According to DFT-r2SCAN, calcium silicofluoride in P4/nmm has a formation energy of -3.7 eV per atom. As measured, CaSiF6 (tetragonal) has a formation enthalpy of -2824 kJ/mol (298.15 K).

At the DFT-r2SCAN level, Al1 Fe3 Ni4 in I4/mmm shows a formation energy of -0.2 eV per atom.